Computed values

An O atom (neighbours Zn at 2.02 Å (which has 3 O), Zn at 2.03 Å (4 O), In at 2.16 Å (6 O), In at 2.17 Å (6 O); 2.52 Å from the defect) at an O vacancy (charge 0; the missing O was bonded to 1 Ga and 2 Zn; nearest metals Ga at 1.5 Å, Zn at 1.5 Å, Zn at 2.2 Å, Ga at 3.2 Å and Ga at 3.6 Å) in a-InGaZnO₄ (1 eV broadening applied, energy calibrant: measured ZnO peak) was studied in LAK with a full core hole on r²SCAN geometries (remark: not checked against measurements; a learned potential made the glass), where its peak cross-section of the O K-edge absorption (1st of 2 peaks) equals 1.08 Mb and its peak cross-section of the O K-edge absorption (2nd of 2 peaks) equals 0.71 Mb.